First-principles data

GdPd₂Al₃ (space group P6/mmm) was studied in r2SCAN meta-GGA, where its electrons per atom (filled shells, Al 3p) equals 2.3 and its band centre from the Fermi level (filled shells, Al 3p) equals -3.27 eV.

Ca₃Ag₂AuIn₃ (space group P6̄2m) was studied in r2SCAN meta-GGA, where its electrons per atom (filled shells, Ag 4d) equals 9.8, its band centre from the Fermi level (filled shells, Ag 4d) equals -5.22 eV, its electrons per atom (filled shells, Au 5d) equals 9.6, its band centre from the Fermi level (filled shells, Au 5d) equals -5.09 eV, its electrons per atom (filled shells, In 5s) equals 1.5 and its band centre from the Fermi level (filled shells, In 5s) equals -5.42 eV.

Within r2SCAN meta-GGA, HfIr (space group P2₁/m) is found to have an electrons per atom (filled shells, Hf 5d) of 3.0, a band centre from the Fermi level (filled shells, Hf 5d) of -3.02 eV, an electrons per atom (filled shells, Ir 5d) of 8.0 and a band centre from the Fermi level (filled shells, Ir 5d) of -3.14 eV.

C₂₀H₁₂N₂O₈ (space group P1̄) was studied in r²SCAN+rVV10, where its electrons per atom (filled shells, C 2p) equals 2.4, its band centre from the valence band top (filled shells, C 2p) equals -5.88 eV, its electrons per atom (filled shells, H 1s) equals 0.6, its band centre from the valence band top (filled shells, H 1s) equals -7.42 eV, its electrons per atom (filled shells, O 2p) equals 4.7 and its band centre from the valence band top (filled shells, O 2p) equals -4.53 eV.

Tl₂InCl₃ (space group Cmcm) was studied in r²SCAN+rVV10, where its electrons per atom (filled shells, Cl 3p) equals 5.4 and its band centre from the valence band top (filled shells, Cl 3p) equals -2.53 eV.

Y₃NiPt₂Zn₃ (space group P6̄2m) was studied in r2SCAN meta-GGA, where its electrons per atom (filled shells, Y 4d) equals 2.3, its band centre from the Fermi level (filled shells, Y 4d) equals -2.70 eV, its electrons per atom (filled shells, Ni 3d) equals 9.0, its band centre from the Fermi level (filled shells, Ni 3d) equals -1.72 eV, its electrons per atom (filled shells, Pt 5d) equals 9.1 and its band centre from the Fermi level (filled shells, Pt 5d) equals -3.66 eV.

NiP₂TeO₈ (space group P2₁/m) was studied in r²SCAN+U, where its electrons per atom (filled shells, Ni 3d) equals 8.1, its band centre from the valence band top (filled shells, Ni 3d) equals -2.48 eV, its electrons per atom (filled shells, P 3p) equals 1.1, its band centre from the valence band top (filled shells, P 3p) equals -5.27 eV, its electrons per atom (filled shells, Te 5s) equals 1.6 and its band centre from the valence band top (filled shells, Te 5s) equals -8.61 eV.

Within r2SCAN meta-GGA, Sr2RhAu3Ga4 (space group P-4m2) is found to have an electrons per atom (filled shells, Ga 4p) of 2.4 and a band centre from the Fermi level (filled shells, Ga 4p) of -3.03 eV.

Within r²SCAN+rVV10, KHg₂Br₅ (space group P2₁/m) is found to have an electrons per atom (filled shells, K 3p) of 6.0, a band centre from the valence band top (filled shells, K 3p) of -12.56 eV, an electrons per atom (filled shells, Hg 5d) of 9.9, a band centre from the valence band top (filled shells, Hg 5d) of -5.74 eV, an electrons per atom (filled shells, Br 4p) of 5.5 and a band centre from the valence band top (filled shells, Br 4p) of -1.50 eV.

Within r²SCAN+rVV10, C₁₃H₁₄N₂O₆ (space group P1) is found to have an electrons per atom (filled shells, C 2p) of 2.6, a band centre from the valence band top (filled shells, C 2p) of -5.54 eV, an electrons per atom (filled shells, H 1s) of 0.6, a band centre from the valence band top (filled shells, H 1s) of -5.89 eV, an electrons per atom (filled shells, O 2p) of 4.5 and a band centre from the valence band top (filled shells, O 2p) of -4.38 eV.

Zr₆NiSb₂ (space group P6̄2m) was studied in r2SCAN meta-GGA, where its electrons per atom (filled shells, Zr 4d) equals 3.1, its band centre from the Fermi level (filled shells, Zr 4d) equals -1.66 eV, its electrons per atom (filled shells, Ni 3d) equals 8.7, its band centre from the Fermi level (filled shells, Ni 3d) equals -2.55 eV, its electrons per atom (filled shells, Sb 5s) equals 1.5 and its band centre from the Fermi level (filled shells, Sb 5s) equals -10.21 eV.

ScAu₂Ge (space group Cmcm) was studied in r2SCAN meta-GGA, where its electrons per atom (filled shells, Sc 3d) equals 1.8, its band centre from the Fermi level (filled shells, Sc 3d) equals -2.37 eV, its electrons per atom (filled shells, Au 5d) equals 9.6, its band centre from the Fermi level (filled shells, Au 5d) equals -5.23 eV, its electrons per atom (filled shells, Ge 4s) equals 1.6 and its band centre from the Fermi level (filled shells, Ge 4s) equals -9.14 eV.

Pb₃Y₂Sn₃S₁₂ (space group Pmc2₁) was studied in r2SCAN meta-GGA, where its electrons per atom (filled shells, Pb 6s) equals 2.0, its band centre from the valence band top (filled shells, Pb 6s) equals -6.76 eV, its electrons per atom (filled shells, Pb 6p) equals 1.4, its electrons per atom (filled shells, Y 4d) equals 1.7, its electrons per atom (filled shells, Sn 5s) equals 1.2 and its band centre from the valence band top (filled shells, Sn 5s) equals -7.95 eV.

Within r2SCAN meta-GGA, TiV2Se4 (space group C2/m) is found to have an electrons per atom (filled shells, Ti 3d) of 2.7, a band centre from the valence band top (filled shells, Ti 3d) of -2.83 eV, an electrons per atom (filled shells, V 3d) of 3.8, a band centre from the valence band top (filled shells, V 3d) of -1.44 eV, an electrons per atom (filled shells, Se 4p) of 4.7 and a band centre from the valence band top (filled shells, Se 4p) of -3.53 eV.

Within r2SCAN meta-GGA, TiGaAl (space group Cmcm) is found to have an electrons per atom (filled shells, Al 3p) of 2.2 and a band centre from the Fermi level (filled shells, Al 3p) of -3.41 eV.

Within r²SCAN+rVV10, (H₃O)Sc(H₅O₂)F₅·2H₂O (space group Pc) is found to have an electrons per atom (filled shells, Sc 3d) of 1.0, a band centre from the valence band top (filled shells, Sc 3d) of -2.63 eV, an electrons per atom (filled shells, O 2p) of 5.0, a band centre from the valence band top (filled shells, O 2p) of -3.13 eV, an electrons per atom (filled shells, H 1s) of 0.4 and a band centre from the valence band top (filled shells, H 1s) of -6.15 eV.

RaCa₂(CO₃)₂F₂ (space group Cmcm) was studied in r2SCAN meta-GGA, where its electrons per atom (filled shells, C 2p) equals 1.4, its band centre from the valence band top (filled shells, C 2p) equals -5.73 eV, its electrons per atom (filled shells, O 2p) equals 4.9, its band centre from the valence band top (filled shells, O 2p) equals -2.85 eV, its electrons per atom (filled shells, F 2p) equals 5.8 and its band centre from the valence band top (filled shells, F 2p) equals -2.73 eV.

LiRu₃O₈ (space group P2₁/c) was studied in r2SCAN meta-GGA, where its electrons per atom (filled shells, Ru 4d) equals 5.6, its band centre from the valence band top (filled shells, Ru 4d) equals -4.41 eV, its electrons per atom (filled shells, O 2p) equals 4.8 and its band centre from the valence band top (filled shells, O 2p) equals -3.90 eV.

Within r2SCAN meta-GGA, NaZrVO₅ (space group C2/c) is found to have an electrons per atom (filled shells, Zr 4d) of 1.7, a band centre from the valence band top (filled shells, Zr 4d) of -3.08 eV, an electrons per atom (filled shells, V 3d) of 2.9, a band centre from the valence band top (filled shells, V 3d) of -3.79 eV, an electrons per atom (filled shells, O 2p) of 4.9 and a band centre from the valence band top (filled shells, O 2p) of -2.41 eV.

Zr₃TiAs₂ (space group Immm) was studied in r2SCAN meta-GGA, where its electrons per atom (filled shells, As 4p) equals 3.8 and its band centre from the Fermi level (filled shells, As 4p) equals -4.24 eV.

Within r²SCAN+rVV10, CsTmS₂ (space group R3̄m) is found to have an electrons per atom (filled shells, Cs 5p) of 5.9, a band centre from the valence band top (filled shells, Cs 5p) of -8.11 eV, an electrons per atom (filled shells, Tm 5d) of 1.8, an electrons per atom (filled shells, S 3p) of 4.9 and a band centre from the valence band top (filled shells, S 3p) of -1.49 eV.

CsNaPuF6 (space group P-31c) was studied in r²SCAN+U, where its electrons per atom (filled shells, Cs 5p) equals 6.0, its band centre from the valence band top (filled shells, Cs 5p) equals -5.84 eV, its electrons per atom (filled shells, Pu 6d) equals 1.1, its band centre from the valence band top (filled shells, Pu 6d) equals -3.63 eV, its electrons per atom (filled shells, Pu 5f) equals 4.6 and its band centre from the valence band top (filled shells, Pu 5f) equals -1.14 eV.

CaPd₂SbH (space group Cmcm) was studied in r2SCAN meta-GGA, where its electrons per atom (filled shells, H 1s) equals 1.3 and its band centre from the Fermi level (filled shells, H 1s) equals -5.69 eV.

Within r²SCAN+rVV10, Rb₂LiSrCl₅ (space group Cmc2₁) is found to have an electrons per atom (filled shells, Rb 4p) of 6.0, a band centre from the valence band top (filled shells, Rb 4p) of -8.20 eV, an electrons per atom (filled shells, Cl 3p) of 5.8 and a band centre from the valence band top (filled shells, Cl 3p) of -0.95 eV.

Within r²SCAN+rVV10, SbP₅O₁₅ (space group P2₁/m) is found to have an electrons per atom (filled shells, Sb 5s) of 0.7, a band centre from the valence band top (filled shells, Sb 5s) of -12.24 eV, an electrons per atom (filled shells, Sb 5p) of 1.1, a band centre from the valence band top (filled shells, Sb 5p) of -8.71 eV, an electrons per atom (filled shells, P 3p) of 1.1 and a band centre from the valence band top (filled shells, P 3p) of -6.81 eV.

Ti₂MnIr₂AgGa₂ (space group P4̄m2) was studied in r2SCAN meta-GGA, where its electrons per atom (filled shells, Ti 3d) equals 2.9, its band centre from the Fermi level (filled shells, Ti 3d) equals -2.31 eV, its electrons per atom (filled shells, Mn 3d) equals 5.7, its band centre from the Fermi level (filled shells, Mn 3d) equals -2.81 eV, its electrons per atom (filled shells, Ir 5d) equals 8.0 and its band centre from the Fermi level (filled shells, Ir 5d) equals -3.20 eV.

Within r²SCAN+rVV10, CsBaAs₃ (space group C2/m) is found to have an electrons per atom (filled shells, As 4p) of 3.9 and a band centre from the valence band top (filled shells, As 4p) of -2.67 eV.

Within r2SCAN meta-GGA, Pd₂ZnIn (space group P4/mmm) is found to have an electrons per atom (filled shells, In 5p) of 2.4 and a band centre from the Fermi level (filled shells, In 5p) of -3.87 eV.

C₁₁H₁₃ClN₂O (space group P1̄) was studied in r²SCAN+rVV10, where its electrons per atom (filled shells, N 2p) equals 3.0, its band centre from the valence band top (filled shells, N 2p) equals -5.87 eV, its electrons per atom (filled shells, Cl 3p) equals 5.7 and its band centre from the valence band top (filled shells, Cl 3p) equals -1.06 eV.

Within r2SCAN meta-GGA, Th3PuN6 (space group P-1) is found to have an electrons per atom (filled shells, Th 6d) of 1.7, a band centre from the valence band top (filled shells, Th 6d) of -2.66 eV, an electrons per atom (filled shells, Th 5f) of 0.6, a band centre from the valence band top (filled shells, Th 5f) of -1.75 eV, an electrons per atom (filled shells, Pu 6d) of 1.8 and a band centre from the valence band top (filled shells, Pu 6d) of -3.04 eV.

LaRhIrSnP (space group P4/nmm) was studied in r2SCAN meta-GGA, where its electrons per atom (filled shells, La 5d) equals 2.2, its band centre from the Fermi level (filled shells, La 5d) equals -2.90 eV, its electrons per atom (filled shells, La 4f) equals 0.2, its band centre from the Fermi level (filled shells, La 4f) equals -2.02 eV, its electrons per atom (filled shells, Rh 4d) equals 8.4 and its band centre from the Fermi level (filled shells, Rh 4d) equals -2.51 eV.

Within r2SCAN meta-GGA, CePaO₄ (space group I4₁/amd) is found to have an electrons per atom (filled shells, Ce 5d) of 1.2, a band centre from the Fermi level (filled shells, Ce 5d) of -5.80 eV, an electrons per atom (filled shells, Ce 4f) of 1.1, a band centre from the Fermi level (filled shells, Ce 4f) of -1.13 eV, an electrons per atom (filled shells, Pa 6d) of 1.5 and a band centre from the Fermi level (filled shells, Pa 6d) of -6.35 eV.